Zr8S12Te3Se, two-dimensional structure by DFT (PBE) (remark: doubtful: it includes the strain energy of another functional's geometry) → energy of mixing from Zr2S3Se and Zr2S3Te as such sheets 1.030 meV/atom